Crystal & Symmetry & Case & Method & Substitution energy [eV] \\
\hline
CoGeMn₂ & F4̄3m & Pd incorporated on the Co sublattice, 1 in 8 & MACE-MPA-0 (machine-learned potential) & 0.41 \\
IrMgPtTi & I4̄m2 & Pd incorporated on the Pt sublattice, 1 in 8 & r²SCAN & 0.69 \\
wadsleyite (Mg₂O₄Si) & Imma & Pt incorporated on the Si sublattice, 1 in 8 & r2SCAN+rVV10 & 10.85 \\
I₄Po & P1̄ & Br incorporated on the I sublattice (2-fold site), 1 in 24 & rVV10 & -0.17 \\